First-principles data

CaMnSi (space group P4/nmm), neutral Si vacancy, 24-atom cell, from the pure elements; vdW-DF2 (remark: doubtful: it includes the strain energy of another functional's geometry); formation energy 2.25 eV